First-principles data

At the r2SCAN meta-GGA level, Fe3Al2Si4 in Cmcm shows a s$_{11}$(0 K) of 3.18 1/TPa, a s$_{22}$(0 K) of 3.39 1/TPa, a s$_{33}$(0 K) of 2.99 1/TPa, a s$_{12}$(0 K) of -1.10 1/TPa, a s$_{13}$(0 K) of -0.68 1/TPa and a s$_{23}$(0 K) of -0.28 1/TPa. At the r²SCAN+rVV10 level, Sr$_3$GeTe$_4$ in Pmn2$_1$ shows a one-dimensional rms displacement of Sr atoms at 0 K of 0.046 Å, a one-dimensional rms displacement of Ge atoms at 0 K of 0.058 Å and a one-dimensional rms displacement of Te atoms at 0 K of 0.043 Å. According to r²SCAN with spin–orbit coupling, hole transport in α-TaO(PO$_4$) has a S (900 K, doping 1e+18 cm⁻³) of 853 μV K⁻¹, a S (900 K, doping 1e+19 cm⁻³) of 654 μV K⁻¹, a S (900 K, doping 1e+20 cm⁻³) of 456 μV K⁻¹ and a S (900 K, doping 1e+21 cm⁻³) of 259 μV K⁻¹. According to r2SCAN meta-GGA, Mg3CdO4 in Pmmm has a Fröhlich coupling constant α for electrons of 1.75, an electron polaron binding energy of 124 meV, an electron-polaron mass m$_{pol}$ of 0.44 m_0, a valence-band Fröhlich constant of 3.82, a hole-polaron binding energy E$_b$ of 277 meV and a polaron mass for holes of 4.0 m_0. At the r2SCAN meta-GGA level, CaBiVO5 in Pbca shows a high-frequency dielectric constant of 4.14, an ionic dielectric constant ε$_{ion}$ of 10.0, a refractive index of 2.03, a n$_{max}$ − n$_{min}$ of 0.055, a R (below E$_g$) of 0.116 and an electronic polarisability of 14.5 Å³ per formula unit. At the r2SCAN meta-GGA level, Cu$_2$MgSiTeSe$_3$ in Cm shows an average frequency weighted by the Cu partial VDOS of 116 cm^-1, an average frequency weighted by the Mg partial VDOS of 228 cm^-1, an average frequency weighted by the Si partial VDOS of 340 cm^-1, an average frequency weighted by the Te partial VDOS of 118 cm^-1 and an average frequency weighted by the Se partial VDOS of 153 cm^-1. According to r²SCAN+rVV10, MnGa$_2$Te$_3$S in P1 (T/K = 600) has an a-axis phonon thermal conductivity κ$_{ph}$ of 2.1 W m-1 K-1, a b-axis lattice thermal conductivity of 2.1 W m-1 K-1 and a LTC along the c-axis of 2.6 W m-1 K-1. According to r²SCAN+rVV10, TiMo$_2$Se$_4$S$_2$ in P3m1 (remark: has imaginary modes; without LO-TO splitting) has a top zone-centre optical mode of 406 cm^-1. According to r2SCAN meta-GGA, CaNi2Zn3 in P6/mmm has a resistivity ρ$_a$ at T = 300 K of 28 μΩ cm and a ρ (I ∥ c) at 300 K of 9.8 μΩ cm. At the r²SCAN+rVV10 level, Cs$_2$ZnBr$_4$ in Pnma shows a root-mean-square displacement of bromine atoms along a at 298 K of 0.185 Å, a b-axis RMS displacement of Br at 298 K of 0.208 Å and a u$_{rms}$,∥c(Br, 298 K) of 0.218 Å. At the r2SCAN meta-GGA level, CoP$_2$ in P2$_1$/c shows a strongest infrared line wavenumber of 357 cm^-1, a maximum IR mode intensity of 638 km/mol, a total IR intensity of 2599 km/mol and a highest infrared-active longitudinal optical mode frequency of 490 cm^-1. At the r²SCAN+U level, Ca6MnO8 in Fm-3m (at 600 K) shows a phonon frequency below which 50% of the heat is carried of 86 cm^-1 and a phonon frequency below which 90% of the heat is carried of 251 cm^-1.